{"compound": "AgMg2GaSe4", "space_group": "#121", "method": "a fit to the RPA's screening (on r2SCAN's bands)", "range-separation parameter μ [Å⁻¹]": 1.17}
{"compound": "CdI", "space_group": "#160", "method": "a fit to the RPA's screening (on r2SCAN's bands)", "range-separation parameter μ [Å⁻¹]": 1.14}